Computed values

SCAN+rVV10 run on Ag4Al3 (space group R-3m, No. 166) finished: density of states within about 0.2 eV of the Fermi level = 0.249 states/eV per atom
r²SCAN run on FePt3 (space group I4/mmm, No. 139) finished: density of states within about 0.2 eV of the Fermi level = 0.833 states/eV per atom, mean Fermi velocity = 3.243 10⁵ m/s, spin polarisation near the Fermi level = -20.74 %, largest spin moment on one atom = 3.434 μB; vs measured: FePt3 (Cu3Au type, Pm-3m): ordered moment = 3.3 μB (for Fe, atomically ordered, neutron diffraction)